Simulation summary

| compound | symmetry | method | result |
|---|---|---|---|
| K2AgHF2I2 | C222_1, no. 20 | r2SCAN+rVV10 | net magnetic moment 0.00 μB per atom |
| Sr9Pb3Ir8O36 (strontium lead iridium oxide) | R3, no. 146 | r2SCAN | largest atomic moment 0.95 μB; magnetisation 0.00 T |